Calculated properties

MgIn2GeN4 (I-42m), -1% isotropic strain within the (100) plane by HSE06 → softest optical mode frequency at q = 0 (negative if unstable) 146.6 cm^-1
PdHgF6 (R-3) by LDA+U → softest optical mode frequency at q = 0 (negative if unstable) 102.4 cm^-1
ordered Lu2S2Te0.5Se0.5 (C2/m), constrained to the Y4S4TeSe lattice by HSE06 → softest optical mode frequency at q = 0 (negative if unstable) 26.94 cm^-1
ordered In0.5Ga0.5As0.25Sb0.25P0.5 (Pm), at 0.5 GPa by PET-OMAD-S (machine-learned potential) → softest optical mode frequency at q = 0 (negative if unstable) 41.82 cm^-1